gaseous Co(CF3)(CO)3, name: tricarbonyl(trifluoromethyl)cobalt
functional: B2GP-PLYP-D3(BJ)//ωB97X-D3(BJ)
remark: a ground state's spin is unsure
singlet–triplet electronic energy gap (ET − ES): 0.80 eV